{"compound": "the gas-phase protolysis Hf(OH)2F2 + H2O → Hf(OH)3F + HF", "method": "ωB97X-D3(BJ)", "Hf-O bond length in the first product (bond formed by the reaction) [Å]": 1.93, "BO_Mayer(Hf–O) of the new bond in product 1": 1.00, "q_Hf (Hirshfeld, product 1) [e]": 0.92, "interatomic distance R(H-F) of the newly created bond in the second product [Å]": 0.93, "Mayer bond index for the H-F bond formed in the second product": 0.97}